crystal  symmetry  functional  result
Mn(NH3)2Cl2  C2/m  r2SCAN+U+rVV10  mean Mn Bader volume 11.2 Å^3; mean N Bader volume 15.6 Å^3; mean H Bader volume 3.6 Å^3; mean Cl Bader volume 30.0 Å^3
Ca₅Pt  #62  r2SCAN  mean Ca Bader volume 26.7 Å^3; mean Pt Bader volume 65.4 Å^3
Zn₂(O₂)F₄  #12  r2SCAN+rVV10  mean Zn Bader volume 8.8 Å^3; mean O Bader volume 15.0 Å^3; mean F Bader volume 13.3 Å^3
Sc₃Fe₇Ga₂  #166  r2SCAN  mean Sc Bader volume 11.4 Å^3; mean Fe Bader volume 15.7 Å^3; mean Ga Bader volume 16.0 Å^3
Ag₃Sn₄  #12  r2SCAN  mean Ag Bader volume 19.9 Å^3; mean Sn Bader volume 26.1 Å^3
Ta₂NbSe₄S₂  #156  r2SCAN+rVV10  mean Ta Bader volume 13.8 Å^3; mean Nb Bader volume 13.0 Å^3; mean Se Bader volume 26.7 Å^3; mean S Bader volume 25.6 Å^3
RbK2TiBr6  P1  r2SCAN+U+rVV10  mean Rb Bader volume 28.0 Å^3; mean K Bader volume 22.7 Å^3; mean Ti Bader volume 10.5 Å^3; mean Br Bader volume 42.9 Å^3
Ag₂Au₆Sn  #12  r2SCAN  mean Ag Bader volume 15.9 Å^3; mean Au Bader volume 19.3 Å^3; mean Sn Bader volume 16.9 Å^3
Mo2CoPt  Pmm2  r2SCAN  mean Mo Bader volume 13.6 Å^3; mean Co Bader volume 12.2 Å^3; mean Pt Bader volume 17.5 Å^3
LaHfGe  #139  r2SCAN  mean La Bader volume 26.8 Å^3; mean Hf Bader volume 19.7 Å^3; mean Ge Bader volume 30.3 Å^3
Mg₅Pt₂Ag  #55  r2SCAN  mean Mg Bader volume 6.1 Å^3; mean Pt Bader volume 37.8 Å^3; mean Ag Bader volume 31.2 Å^3
Tl2ZrTe3  P21/m  r2SCAN+rVV10  mean Tl Bader volume 31.4 Å^3; mean Zr Bader volume 15.7 Å^3; mean Te Bader volume 40.0 Å^3
Cs₂TlGaCl₆  #225  r2SCAN+rVV10  mean Cs Bader volume 39.8 Å^3; mean Tl Bader volume 27.8 Å^3; mean Ga Bader volume 9.0 Å^3; mean Cl Bader volume 31.6 Å^3
C₁₅H₁₈NOP  #4  r2SCAN+rVV10  mean C Bader volume 10.4 Å^3; mean H Bader volume 6.8 Å^3; mean P Bader volume 20.4 Å^3; mean O Bader volume 13.5 Å^3; mean N Bader volume 13.5 Å^3
Ir₆Ga₃Sn₂B₂  #189  r2SCAN  mean Ir Bader volume 18.8 Å^3; mean Ga Bader volume 12.3 Å^3; mean Sn Bader volume 17.2 Å^3; mean B Bader volume 6.0 Å^3
LaNiGa  P21/c  r2SCAN  mean La Bader volume 23.3 Å^3; mean Ni Bader volume 17.8 Å^3; mean Ga Bader volume 21.1 Å^3
C₆H₅NO₄S  #14  r2SCAN+rVV10  mean C Bader volume 9.1 Å^3; mean H Bader volume 4.9 Å^3; mean O Bader volume 16.6 Å^3; mean N Bader volume 7.2 Å^3; mean S Bader volume 23.4 Å^3
Na3Ag2SbO6  C2/m  r2SCAN  mean Na Bader volume 8.1 Å^3; mean Ag Bader volume 16.1 Å^3; mean Sb Bader volume 9.2 Å^3; mean O Bader volume 14.2 Å^3
La₂Ni₆ZnGe  #12  r2SCAN  mean La Bader volume 21.9 Å^3; mean Ni Bader volume 14.9 Å^3; mean Zn Bader volume 15.6 Å^3; mean Ge Bader volume 18.1 Å^3
PbMg₂Cl₆  #162  r2SCAN+rVV10  mean Pb Bader volume 24.2 Å^3; mean Mg Bader volume 5.5 Å^3; mean Cl Bader volume 31.2 Å^3
Pd₂P₂O₇  #12  r2SCAN  mean Pd Bader volume 18.2 Å^3; mean P Bader volume 2.8 Å^3; mean O Bader volume 13.9 Å^3
Ag₂CuZnF₆  #14  r2SCAN+U  mean Ag Bader volume 17.9 Å^3; mean Cu Bader volume 8.6 Å^3; mean Zn Bader volume 8.2 Å^3; mean F Bader volume 11.9 Å^3
AgGaSn  #8  r2SCAN  mean Ag Bader volume 19.5 Å^3; mean Ga Bader volume 18.0 Å^3; mean Sn Bader volume 24.0 Å^3
CsTlGeBr₄  #107  r2SCAN+rVV10  mean Cs Bader volume 39.1 Å^3; mean Tl Bader volume 35.3 Å^3; mean Ge Bader volume 16.8 Å^3; mean Br Bader volume 38.6 Å^3
C28H18Br4CuF2N2O2  C2  r2SCAN+rVV10  mean F Bader volume 16.8 Å^3
Er₂YbSe₄  #62  r2SCAN+rVV10  mean Er Bader volume 15.5 Å^3; mean Yb Bader volume 16.7 Å^3; mean Se Bader volume 32.5 Å^3
Ca₆PtAu  #38  r2SCAN  mean Ca Bader volume 23.1 Å^3; mean Pt Bader volume 56.9 Å^3; mean Au Bader volume 59.4 Å^3
Co₃IrTe₈  #12  r2SCAN+rVV10  mean Co Bader volume 12.2 Å^3; mean Ir Bader volume 19.9 Å^3; mean Te Bader volume 27.5 Å^3
Ca₂Pd₄GeSi₃  #115  r2SCAN  mean Ca Bader volume 13.3 Å^3; mean Pd Bader volume 21.3 Å^3; mean Ge Bader volume 17.4 Å^3; mean Si Bader volume 16.2 Å^3
Zr₄In₂CN  #164  r2SCAN  mean Zr Bader volume 14.8 Å^3; mean In Bader volume 28.6 Å^3; mean C Bader volume 14.7 Å^3; mean N Bader volume 12.8 Å^3
Ag₂HgBr₃Cl  #8  r2SCAN+rVV10  mean Ag Bader volume 19.5 Å^3; mean Hg Bader volume 21.4 Å^3; mean Br Bader volume 31.2 Å^3; mean Cl Bader volume 28.3 Å^3
AuP  #74  r2SCAN  mean Au Bader volume 28.0 Å^3; mean P Bader volume 17.6 Å^3